Computed values

formula	symmetry	functional	remark	excess enthalpy over a mechanical mixture of F-43m MgLaCuZn and F-43m MgLaAuZn [meV per atom]
Mg3La3Cu2AuZn3	Imm2, No. 44	LDA	doubtful: it includes the strain energy of another functional's geometry	2.421